Computed values

formula & symmetry & functional & formation energy from the elements [eV atom⁻¹] \\
\hline
Nb$_3$Al$_2$ & P4/mbm, No. 127 & PET-MAD-S 1.6 (machine-learned potential) & -0.32 \\